Simulation summary

gaseous [Al(SH)3]2 / PBE0-D3(BJ) / shortest Al-S distance (centre to ligand) 2.186 Å / longest Al-S distance (centre to ligand) 2.372 Å / intrinsic atomic orbital charge on the central Al 0.70 e / Bader charge on the central Al 2.31 e / distance between the two central atoms 3.108 Å